DFT results

[r²SCAN] trigonal Hg₃Zn₅FeSe₉ [P31m], dopant pair: middle (remark: doubtful: the moment doesn't fit the electron count, so bands are partly filled on this k-mesh): total magnetic moment per cell = 8.177 μ_B, largest single-site spin moment (m_max) = 3.506 μ_B
[DFT-LDA] akimotoite (MgSiO₃) [R3̄], Ir replacing Si (Ir_Si), 1 in every 14 substituted: total magnetic moment per cell = 0.999 μ_B, largest single-site spin moment (m_max) = 0.620 μ_B